r²SCAN+rVV10 with HSE06 band edges run on Sr₃AlSb₃ (Cmce), Mg-on-Al substitution (Mg(Al)), optimal growth conditions for forming the defect finished: defect formation energy at mid-gap = 0.40 eV